Simulation summary

formula, symmetry, method, result
Ti2Nb3Ga3, P63/mcm, DFT (r2SCAN), density 7.35 g/cm³; energy above competing phases 64 meV/atom; cohesive energy 5.06 eV/atom; states at Fermi level 0.77 per eV per atom
Ca2Sb2O5, P2_1/m, DFT (r2SCAN), density 4.57 g/cm³; energy above competing phases 88 meV/atom; cohesive energy 4.84 eV/atom
Na2Ba(O2)(SO4), Cmc2_1, r²SCAN+rVV10, density 3.68 g/cm³; energy above competing phases 77 meV/atom; cohesive energy 4.45 eV/atom
Cd2Ta2O7, Fd-3m, DFT (r2SCAN), density 8.27 g/cm³; energy above competing phases -24 meV/atom; cohesive energy 5.95 eV/atom
Hf4Nb4TlGe8Sb4Te4, Cmmm, r²SCAN+rVV10, density 8.65 g/cm³; energy above competing phases 21 meV/atom; cohesive energy 4.95 eV/atom; states at Fermi level 0.24 per eV per atom
Cu3PSe4, Pmn21, DFT (r2SCAN), density 5.47 g/cm³; energy above competing phases -18 meV/atom; cohesive energy 3.35 eV/atom
NiV2MoO9, C2/m, r²SCAN+U+rVV10, density 4.46 g/cm³; energy above competing phases 40 meV/atom
TiVZnC, P63mc, DFT (r2SCAN), density 5.76 g/cm³; energy above competing phases 66 meV/atom; cohesive energy 5.12 eV/atom; states at Fermi level 0.71 per eV per atom
CdAl2SnAs4, I-4, DFT (r2SCAN), density 4.79 g/cm³; energy above competing phases 15 meV/atom; cohesive energy 3.27 eV/atom
D019 Co3Pt, P63/mmc, DFT (r2SCAN), density 12.88 g/cm³; energy above competing phases -49 meV/atom; cohesive energy 5.08 eV/atom; states at Fermi level 0.49 per eV per atom
LaNiBH, P4/nmm, DFT (r2SCAN), density 6.34 g/cm³; cohesive energy 4.77 eV/atom; states at Fermi level 0.641 per eV per atom
RhPtP4, P2_1/c, DFT (r2SCAN), density 7.56 g/cm³; energy above competing phases 79 meV/atom; cohesive energy 4.80 eV/atom; states at Fermi level 0.39 per eV per atom